Sr2ZnPAs (P21/m, No. 11) / r2SCAN+D3(BJ) (remark: doubtful) / static relative permittivity: 16.9
BaMgNa2V2O8 (P-3, No. 147) / r²SCAN (remark: without LO-TO splitting) / top zone-centre optical mode: 912 cm^-1
LaYCu2Ga6 (Amm2) / GGA-PBEsol / lowest optical phonon frequency at Γ (imaginary shown as negative): 71.87 cm^-1
AgHg2InSe4 (I-42m, No. 121), -3% biaxial strain in the (001) plane, other dimensions held / PET-MAD-S 1.6 (machine-learned potential) / E_strained − E_unstrained: 17.49 meV per atom / mean biaxial stress (tension positive): -3.478 GPa